First-principles data

According to r2SCAN meta-GGA, an In atom (bonded to 4 O; 3.73 Å from the defect) at an O vacancy (charge 0; the missing O was bonded to 2 In and 1 Ga; nearest metals Ga at 1.7 Å, In at 1.9 Å, In at 2.7 Å, In at 3.5 Å and In at 3.6 Å) in a-InGaZnO₄ (remark: not checked against measurements; a learned potential made the glass; with the core hole its sign may differ) has an initial-state In 1s core-level binding energy shift relative to the In average in the defect-free film of 0.59 eV and a ΔE_B(In 1s, initial state) with respect to the same site in the defect-free cell of -0.01 eV.

According to r2SCAN meta-GGA, an In atom (with a share of the trapped electrons; neighbours O at 2.08, 2.17, 2.18 and 2.22 Å; nearest metal Zn at 2.65 Å; 1.86 Å from the defect) at an O vacancy (charge 0; the missing O was bonded to 3 In and 1 Zn; nearest metals Zn at 1.8 Å, In at 1.9 Å, In at 2.1 Å, In at 2.2 Å and In at 3.6 Å) in amorphous In-Ga-Zn-O (In:Ga:Zn = 2:1:1) (remark: not checked against measurements; a learned potential made the glass; includes a lasting rearrangement of the glass; with the core hole its sign may differ) has an initial-state In 1s core-level binding energy shift relative to the In average in the defect-free film of 0.14 eV and a ΔE_B(In 1s, initial state) with respect to the same site in the defect-free cell of 0.19 eV.

According to r2SCAN meta-GGA, an In atom (bonded to 5 O; 3.42 Å from the defect) at interstitial H (charge -1; as a hydroxyl; nearest metals Zn at 2.5 Å, In at 2.6 Å, In at 2.7 Å, In at 3.4 Å and In at 3.6 Å) in amorphous In-Ga-Zn-O (In:Ga:Zn = 10:1:1) (remark: not checked against measurements; a learned potential made the glass; it may ionize in a larger cell; metals trap two of the electrons, and in HSE06 such forms are almost never as stable as charge +1; includes a lasting rearrangement of the glass; without the cell's charged background, about 0.2 eV higher per unit of positive charge; with the core hole its sign may differ) has an initial-state In 1s core-level binding energy shift relative to the In average in the defect-free film of -0.04 eV and a ΔE_B(In 1s, initial state) with respect to the same site in the defect-free cell of -0.02 eV.

At the r2SCAN meta-GGA level, an In atom (bonded to 5 O; to 4 O without the defect; 3.90 Å from the defect) at an O vacancy holding one H (charge +1; as H on metal; the missing O was bonded to 4 In; nearest metals In at 2.0 Å, In at 2.2 Å, In at 2.8 Å, In at 3.0 Å and In at 3.6 Å) in In-Zn-O in the amorphous phase (In:Zn at. ratio 5:1) (remark: not checked against measurements; a learned potential made the glass; without the cell's charged background, about 0.2 eV higher per unit of positive charge; with the core hole its sign may differ) shows an initial-state In 1s core-level binding energy shift relative to the In average in the defect-free film of -0.05 eV and a ΔE_B(In 1s, initial state) with respect to the same site in the defect-free cell of 0.05 eV.

According to r2SCAN meta-GGA, an In atom (bonded to 6 O; 3.81 Å from the defect) at an O vacancy (charge +2; the missing O was bonded to 3 In and 1 Ga; nearest metals In at 2.4 Å, In at 2.4 Å, In at 2.7 Å, Ga at 3.0 Å and Ga at 3.5 Å) in In-Ga-O in the amorphous phase (In:Ga at. ratio 3:1) (remark: not checked against measurements; a learned potential made the glass; includes a lasting rearrangement of the glass; without the cell's charged background, about 0.2 eV higher per unit of positive charge; with the core hole its sign may differ) has an initial-state In 1s core-level binding energy shift relative to the In average in the defect-free film of -0.43 eV and a ΔE_B(In 1s, initial state) with respect to the same site in the defect-free cell of -0.24 eV.

According to r2SCAN meta-GGA, an In atom (bonded to 6 O; 2.72 Å from the defect) at interstitial H (charge +1; as a hydroxyl; nearest metals Zn at 2.5 Å, In at 2.7 Å, Ga at 2.8 Å, Ga at 3.0 Å and In at 3.1 Å) in amorphous In-Ga-Zn-O (In:Ga:Zn = 3:1:2) (remark: not checked against measurements; a learned potential made the glass; the structure isn't a minimum in HSE06; without the cell's charged background, about 0.2 eV higher per unit of positive charge; with the core hole its sign may differ) has an initial-state In 1s core-level binding energy shift relative to the In average in the defect-free film of -0.07 eV and a ΔE_B(In 1s, initial state) with respect to the same site in the defect-free cell of 0.23 eV.

At the r2SCAN meta-GGA level, an In atom (bonded to 6 O; 3.94 Å from the defect) at an O vacancy holding two H (charge +2; as one H on metal and a hydroxyl; the missing O was bonded to 3 In and 1 Zn; nearest metals Zn at 1.9 Å, In at 2.1 Å, In at 2.2 Å, In at 2.4 Å and In at 3.6 Å) in amorphous In-Ga-Zn-O (In:Ga:Zn = 4:1:1) (remark: not checked against measurements; a learned potential made the glass; without the cell's charged background, about 0.2 eV higher per unit of positive charge; with the core hole its sign may differ) shows an initial-state In 1s core-level binding energy shift relative to the In average in the defect-free film of -0.05 eV and a ΔE_B(In 1s, initial state) with respect to the same site in the defect-free cell of 0.17 eV.

At the r2SCAN meta-GGA level, an In atom (bonded to 6 O; 2.52 Å from the defect) at an O vacancy (charge +2; the missing O was bonded to 2 In, 1 Ga and 1 Zn; nearest metals Ga at 1.7 Å, Zn at 2.1 Å, In at 2.4 Å, In at 2.5 Å and In at 3.5 Å) in amorphous In-Ga-Zn-O (In:Ga:Zn = 2:3:1) (remark: not checked against measurements; a learned potential made the glass; includes a lasting rearrangement of the glass; without the cell's charged background, about 0.2 eV higher per unit of positive charge; with the core hole its sign may differ) shows an initial-state In 1s core-level binding energy shift relative to the In average in the defect-free film of -0.01 eV and a ΔE_B(In 1s, initial state) with respect to the same site in the defect-free cell of -0.17 eV.